Simulation summary

* BNH5Br (Cmc21): rev-vdW-DF2 absorption edge at α = 10 μm⁻¹ 5.718 eV, spectral reflectance at 589 nm 8.136 %, index of refraction at 589 nm 1.798, optical constant k at λ = 589 nm 0.000, index of refraction at 193 nm 2.240, optical constant k at λ = 193 nm 0.319
* CdZn5S5Se (P3m1): PET-OMAD-S (machine-learned potential) formation energy per atom -0.7 eV/atom